Computed values

Formula & Functional & Remark & Result \\
\hline
glassy Te-Ge-As (34 at.% Ge and 8 at.% As, balance Te) & r2SCAN+rVV10 & a learned potential made the glass & mass density ρ$_m$ 5.354 g/cm³; modulus of elasticity in tension 21.3 GPa; average number of nearest neighbors per atom 2.76; average distance between bonded atoms 2.671 angstrom; energy of formation 0.0674 eV/atom \\
glassy Zr-Ta-O (cation ratio Zr:Ta = 53:47) & DFT (r2SCAN) & a learned potential made the glass & low-frequency dielectric constant 22.2 \\
amorphous Si87Al13 oxynitride with 44% N & r2SCAN with HSE06's shift & a learned potential made the glass & calculated E$_{Tauc}$ 5.42 eV; n at 633 nm 1.749 \\
glassy S-As-Ge (19 at.% As and 6 at.% Ge, balance S) & DFT (r2SCAN) & a learned potential made the glass & low-frequency dielectric constant 6.53 \\
amorphous Hf58Ti29Nb8Ge5 oxide & r2SCAN with HSE06's shift & a learned potential made the glass & calculated E$_{Tauc}$ 4.29 eV; n at 633 nm 2.180 \\
glassy Si$_{33}$Sr$_{4.5}$O$_{46.2}$N$_{16.2}$ & r2SCAN+rVV10 & a learned potential made the glass & mass density ρ$_m$ 2.804 g/cm³; modulus of elasticity in tension 104 GPa; average cation coordination 4.41; average distance between bonded atoms 1.871 angstrom; energy of formation -2.45 eV/atom \\
glassy IGTO (Sn:Ga:In = 44:30:26) & r2SCAN with HSE06's shift & a learned potential made the glass & n at 633 nm 2.050 \\
glassy In-Si-Zn-O (cation ratio In:Si:Zn = 62:26:12) & DFT (r2SCAN) & a learned potential made the glass & low-frequency dielectric constant 11.7 \\
amorphous Si84Al16 oxynitride with 59% N & DFT (r2SCAN) & a learned potential made the glass & low-frequency dielectric constant 7.39 \\
glassy In-Mg-O (cation ratio In:Mg = 79:21) & r2SCAN with HSE06's shift & a learned potential made the glass & n at 633 nm 2.087 \\
amorphous Si70Al24La6 oxide & hybrid DFT (HSE06) & a learned potential made the glass & calculated E$_g$ (with band tails) 5.84 eV \\
glassy Te-Se-Sb (28 at.% Se and 8 at.% Sb, balance Te) & r2SCAN+rVV10 & a learned potential made the glass & mass density ρ$_m$ 5.454 g/cm³; modulus of elasticity in tension 19.3 GPa; average number of nearest neighbors per atom 2.25; average distance between bonded atoms 2.729 angstrom; energy of formation 0.0618 eV/atom \\
amorphous Sb25As18Ge12Se45 & r2SCAN with HSE06's shift & a learned potential made the glass & n at 1550 nm 3.508 \\
amorphous Al47Hf29Si24 oxide & DFT (r2SCAN) & a learned potential made the glass & low-frequency dielectric constant 10.2 \\
glassy Al-K-Si-Sr-O (cation ratio Al:K:Si:Sr = 46:25:16:13) & r2SCAN+rVV10 & a learned potential made the glass & mass density ρ$_m$ 2.823 g/cm³; modulus of elasticity in tension 66.2 GPa; average cation coordination 5.06; average distance between bonded atoms 2.259 angstrom; energy of formation -3.02 eV/atom \\
amorphous As35Ge15Te50 & r2SCAN+rVV10 & a learned potential made the glass & mass density ρ$_m$ 5.267 g/cm³; modulus of elasticity in tension 20.4 GPa; average number of nearest neighbors per atom 2.70; average distance between bonded atoms 2.614 angstrom; energy of formation 0.0862 eV/atom \\
SiTiO$_{x}$ glass (Si:Ti = 90:10) & hybrid DFT (HSE06) & a learned potential made the glass & calculated E$_g$ (with band tails) 5.55 eV \\
glassy Ge-S-In-Te (30 at.% S, 20 at.% In and 13 at.% Te, balance Ge) & r2SCAN with HSE06's shift & a learned potential made the glass; this method failed a lab check: Tauc gap, between like materials & calculated E$_{Tauc}$ 0.481 eV \\
amorphous In50Zr26Sn24 oxide & r2SCAN+rVV10 & a learned potential made the glass & mass density ρ$_m$ 6.301 g/cm³; modulus of elasticity in tension 117 GPa; average cation coordination 5.90; average distance between bonded atoms 2.133 angstrom; energy of formation -2.28 eV/atom \\
amorphous As5Te90Se5 & r2SCAN+rVV10 & a learned potential made the glass & mass density ρ$_m$ 5.625 g/cm³; modulus of elasticity in tension 18.0 GPa; average number of nearest neighbors per atom 2.34; average distance between bonded atoms 2.813 angstrom; energy of formation 0.121 eV/atom \\
glassy IZO (Zn:In = 71:29) & r2SCAN+rVV10 & a learned potential made the glass & mass density ρ$_m$ 6.103 g/cm³; modulus of elasticity in tension 101 GPa; average cation coordination 4.53; average distance between bonded atoms 2.046 angstrom; energy of formation -1.61 eV/atom \\
amorphous Si62B38 oxide & DFT (r2SCAN) & a learned potential made the glass & low-frequency dielectric constant 3.65 \\
glassy S-Ge-Te (21 at.% Ge and 18 at.% Te, balance S) & r2SCAN with HSE06's shift & a learned potential made the glass & n at 1550 nm 2.458 \\
amorphous Ta46Ti31Pb23 oxide & DFT (r2SCAN) & a learned potential made the glass & low-frequency dielectric constant 22.8 \\